Computed values

With BEEF-vdW, we obtain for Pt5Se6Te4 (P-1) a density of states N(E) averaged over approximately EF ± 0.4 eV of 0.356 states/eV per atom.
With HSE06, we obtain for neutral fluorine in an interstitial position in orthorhombic Al3As4Ga2Sb (Imm2, No. 44) (pure-element reservoirs, 30-atom supercell) (remark: doubtful: it includes the strain energy of another functional's geometry) a defect formation energy of -2.64 eV.
Calculations on a neutral missing yttrium atom in cubic B12BaY (Fm-3m, No. 225) (pure-element reservoirs, 56-atom supercell) with PET-OMAD-S (machine-learned potential) yield a defect formation energy of 3.92 eV.
Calculations on the (010) surface of MgCu2SiSSe3 (Cm) (11.9 Å film) with r2SCAN yield a computed VBM–CBM gap of 1.93 eV.
Calculations on a neutral Se vacancy (next to 4 Ni) in Ni5GaSe8 (I-4m2) (28-atom cell) with LDA yield a density of states N(E) averaged over approximately EF ± 0.4 eV of 0.659 states/eV per atom.
With r2SCAN-L, we obtain for Rh8Pd (I4/mmm) a density of states N(E) averaged over approximately EF ± 0.4 eV of 1.527 states/eV per atom.
With r2SCAN, we obtain for hexagonal AlBaGa (11-20) (P-6m2, No. 187) (4.4 Å thick film) an ionization potential of 2.86 eV.
Calculations on a neutral missing selenium atom (site 3 of 3) in monoclinic CLa4Se3 (P2/c, No. 13) (pure-element reservoirs, 32-atom supercell) with HSE06 (remark: doubtful: it includes the strain energy of another functional's geometry) yield a defect formation energy of 4.81 eV.